First-principles data

* Ba4AuI2Br (P2/m): r2SCAN+rVV10 electric field gradient (EFG) V_zz at gold nuclei -3.25 ×10²¹ V/m², asymmetry parameter of the electric field gradient at Au 0.95, magnitude of e²qQ/h at the Au site 43.0 MHz, highest NQR transition frequency for Au 24.5 MHz
* In2ScY6 (C2/m): DFT-r2SCAN electric field gradient (EFG) V_zz at scandium nuclei -1.44 ×10²¹ V/m², asymmetry parameter of the electric field gradient at Sc 0.71, magnitude of e²qQ/h at the Sc site 7.68 MHz, highest NQR transition frequency for Sc 1.56 MHz, electric field gradient (EFG) V_zz at indium nuclei 7.80 ×10²¹ V/m², asymmetry parameter of the electric field gradient at In 0.27
* Zr2Co2Ir (Immm): DFT-r2SCAN electric field gradient (EFG) V_zz at iridium nuclei 22.0 ×10²¹ V/m², asymmetry parameter of the electric field gradient at Ir 0.60, magnitude of e²qQ/h at the Ir site 433 MHz, highest NQR transition frequency for Ir 229 MHz
* Au3Ag4Pt (C2/m): DFT-r2SCAN electric field gradient (EFG) V_zz at platinum nuclei -8.21 ×10²¹ V/m², asymmetry parameter of the electric field gradient at Pt 0.63
* CaZrAu2Ga2 (P-6m2): DFT-r2SCAN electric field gradient (EFG) V_zz at gold nuclei 39.4 ×10²¹ V/m², asymmetry parameter of the electric field gradient at Au 0.00, magnitude of e²qQ/h at the Au site 522 MHz, highest NQR transition frequency for Au 261 MHz
* AgPtBa4 (P4/mmm): DFT-r2SCAN electric field gradient (EFG) V_zz at silver nuclei 0.27 ×10²¹ V/m²
* PtRh5Ni6 (Immm): DFT-r2SCAN electric field gradient (EFG) V_zz at platinum nuclei 2.99 ×10²¹ V/m², asymmetry parameter of the electric field gradient at Pt 0.49
* AuPd6Sr2Ge (C2/m): DFT-r2SCAN electric field gradient (EFG) V_zz at gold nuclei -33.1 ×10²¹ V/m², asymmetry parameter of the electric field gradient at Au 0.25
* OsOF4 (P21/c): r2SCAN+rVV10 electric field gradient (EFG) V_zz at osmium nuclei 13.3 ×10²¹ V/m², asymmetry parameter of the electric field gradient at Os 0.91, magnitude of e²qQ/h at the Os site 276 MHz, highest NQR transition frequency for Os 156 MHz
* NiY3Te (C2/m): r2SCAN+rVV10 electric field gradient (EFG) V_zz at nickel nuclei -7.39 ×10²¹ V/m², asymmetry parameter of the electric field gradient at Ni 0.27, magnitude of e²qQ/h at the Ni site 28.9 MHz, highest NQR transition frequency for Ni 14.7 MHz, electric field gradient (EFG) V_zz at tellurium nuclei -5.33 ×10²¹ V/m², asymmetry parameter of the electric field gradient at Te 0.95
* Al10Ir2Y (Cmcm): DFT-r2SCAN electric field gradient (EFG) V_zz at iridium nuclei 3.28 ×10²¹ V/m², asymmetry parameter of the electric field gradient at Ir 0.87, magnitude of e²qQ/h at the Ir site 64.8 MHz, highest NQR transition frequency for Ir 36.2 MHz
* Zn3AuPtRhZr3 (P-6): DFT-r2SCAN electric field gradient (EFG) V_zz at platinum nuclei 35.7 ×10²¹ V/m², asymmetry parameter of the electric field gradient at Pt 0.00, electric field gradient (EFG) V_zz at gold nuclei 20.0 ×10²¹ V/m², asymmetry parameter of the electric field gradient at Au 0.00, magnitude of e²qQ/h at the Au site 264 MHz, highest NQR transition frequency for Au 132 MHz
* PtV2Te6 (C2/m): r2SCAN+rVV10 electric field gradient (EFG) V_zz at platinum nuclei 4.29 ×10²¹ V/m², asymmetry parameter of the electric field gradient at Pt 0.24, asymmetry parameter of the electric field gradient at V 0.03
* InPt4Sm (F-43m): DFT-r2SCAN electric field gradient (EFG) V_zz at platinum nuclei -30.7 ×10²¹ V/m², asymmetry parameter of the electric field gradient at Pt 0.00
* ZnPt3B (R-3m): DFT-r2SCAN electric field gradient (EFG) V_zz at boron nuclei -0.37 ×10²¹ V/m², magnitude of e²qQ/h at the B site 0.365 MHz, highest NQR transition frequency for B 0.182 MHz
* AuFr2Br7 (I4/mmm): r2SCAN+rVV10 electric field gradient (EFG) V_zz at gold nuclei 4.87 ×10²¹ V/m², asymmetry parameter of the electric field gradient at Au 0.00, magnitude of e²qQ/h at the Au site 64.4 MHz, highest NQR transition frequency for Au 32.2 MHz